CuAuCdSiTe4 (I-4, #82) was studied in PET-OMAD-S (machine-learned potential), where its volume equals 29 Å³ per atom.
Au5BiF8 (C2/m, #12) was studied in DFT-r2SCAN, where its volume equals 16 Å³ per atom.
LaPtNi (Imma, #74) was studied in DFT-PBEsol, where its volume equals 18 Å³ per atom.
HfTiMoNi (P4mm) was studied in DFT-HSE06, where its volume equals 16 Å³ per atom.
Ba2SrAg (P4mm, #99) was studied in DFT-r2SCAN, where its volume equals 46 Å³ per atom.
Within AM05, ordered Ba0.5Sr0.5Mg (P4/mmm, #123) is found to have a volume of 38 Å³ per atom.
CrNi2Ag (P4/mmm, #123) (under 10 GPa) was studied in DFT-r2SCAN, where its volume equals 12 Å³ per atom.
Within HSEsol, Na2CuNbS4 (I-42m, #121) is found to have a volume of 24 Å³ per atom.
Within AM05, Mg6IrRh2 (P-3m1) is found to have a volume of 16 Å³ per atom.
Within DFT-HSE06, KRuF6 (R-3, #148) is found to have a volume of 23 Å³ per atom.
Within PET-MAD-S 1.6 (machine-learned potential), Y3Sc2Ga2N7 (R-3m, #166) is found to have a volume of 12 Å³ per atom.
Within vdW-DF-C09, I2Br (C2, #5) is found to have a volume of 36 Å³ per atom.